vdW-DF3-opt1 predicts that Li2TeCl6 in P-31m (P-31m site ordering, fraction of unlike pairs = 33%) has a total energy minus that of the P-31m configuration in which 67% of pairs are unlike of 328.4 meV atom⁻¹. PBE0-1/3 predicts that TiZr2S6 in P-31m (P-31m site ordering, fraction of unlike pairs = 33%) (remark: doubtful: it includes the strain energy of another functional's geometry) has a total energy minus that of the P-31m configuration in which 67% of pairs are unlike of 4.672 meV atom⁻¹. r2SCAN+D3(BJ) gives Li2TeF6 in P-31c (remark: doubtful: it includes the strain energy of another functional's geometry) a total energy minus that of the P-31m configuration in which 67% of pairs are unlike of 53.66 meV atom⁻¹. HSE06 gives Mn2GeBr6 in P-31m (P-31m order with 33% unlike pairs) (remark: doubtful: it includes the strain energy of another functional's geometry) a total energy minus that of the P-31m configuration in which 67% of pairs are unlike of 3.308 meV atom⁻¹. r2SCAN predicts that Sn2TiO6 in P312 (remark: doubtful: a label or description may not fit the structure that was computed) has a total energy minus that of the P-31m configuration in which 67% of pairs are unlike of -52.00 meV atom⁻¹. r2SCAN predicts that NbHf2Te6 in P-31c (remark: doubtful: it includes the strain energy of another functional's geometry) has a total energy minus that of the P-31m configuration in which 67% of pairs are unlike of 0.395 meV atom⁻¹.